DFT (r2SCAN) gives AuNi2MnN (P4/mmm) a Fermi-level density of states g(E_F) in the presence of SOC of 0.41 per eV per atom.
DFT (r2SCAN) gives Ca3Pt7B2 (R-3m) a minimum platinum–boron bond distance d_min of 2.16 Å, a shortest Pt–Pt bond length of 2.73 Å and a minimum calcium–platinum bond distance d_min of 3.13 Å.
DFT (r2SCAN) predicts that Zn3Pd (I4/mmm) has a minimum palladium–zinc bond distance d_min of 2.62 Å and a shortest Zn–Zn bond length of 2.62 Å.
DFT (r2SCAN) gives La8Te (P-62m) a Bader partial charge averaged over La sites of 0.19 e and a Bader partial charge averaged over Te sites of -1.48 e.
DFT (r2SCAN) predicts that AuSb2As (Cm) has a minimum gold–arsenic bond distance d_min of 2.64 Å, a minimum antimony–arsenic bond distance d_min of 2.68 Å and a minimum gold–antimony bond distance d_min of 2.77 Å.
DFT (r2SCAN) predicts that PbCs3F6 (P2_1/c) has an avg. Bader vol. (Cs) of 37.3 Å3, an avg. Bader vol. (Pb) of 17.3 Å3 and an avg. Bader vol. (F) of 18.6 Å3.
r2SCAN+U predicts that Tl4MnPu3O12 (Im-3m) has an occupation n_6d per Pu atom of 1.7, a mean energy of the filled plutonium 6d states measured from the valence band edge of -4.22 eV, an occupation n_5f per Pu atom of 4.7, a mean energy of the filled plutonium 5f states measured from the valence band edge of -2.17 eV, an occupation n_2p per O atom of 4.6 and a mean energy of the filled oxygen 2p states measured from the valence band edge of -2.70 eV.
r2SCAN+rVV10 shifted to the HSE06 gap predicts that Pu2CaBr6 (C2/m) has an index of refraction along b at a wavelength of 589 nm of 1.36, a refractive index at 589 nm for light polarized along c of 1.91 and a refractive index along the a axis at 589 nm of 1.99.